First-principles data

formula; case; method; remark; onset of the O K-edge absorption (where the cross-section reaches 0.25 Mb) [eV]; centroid of the O K-edge absorption (over 528 to 548 eV) [eV]; peak energy of the O K-edge absorption (1st of 2 peaks) [eV]; peak energy of the O K-edge absorption (2nd of 2 peaks) [eV]
reduced-density amorphous InGaZnO4 (ρ = 5.53 g cm⁻³); O atom (neighbours Ga at 1.88 Å (which has 4 O), Zn at 1.96 Å (4 O), In at 2.40 Å (6 O), In at 2.41 Å (6 O)), defect-free, quenched sample 3, 1 eV broadening, energy scale calibrated to ZnO's measured peak; r2SCAN with half a core hole; "such values missed their lab check; a learned potential made the glass"; 531.88; 538.61; 534.4; 538.9